formula & symmetry & functional & real part of the refractive index & Δn \\
\hline
V$_2$MnO$_6$ & P4$_2$/mnm, no. 136 & HSE06, on the structure from r2SCAN+U, of the electrons alone, at long wavelengths & 2.904 & 0.107 \\
Na2Al4O7 & P-1 & PBEsol, of the electrons alone, at long wavelengths & 1.733 & 0.014 \\